Simulation summary

AuInTe2 (P21, #4), (100) slab, t_film = 6.8 Å
functional: PBEsol
electron affinity: 4.40 eV

GeSb2Te4 (Pbam), sheet, 1 layer
functional: rev-vdW-DF2
electron affinity: 4.03 eV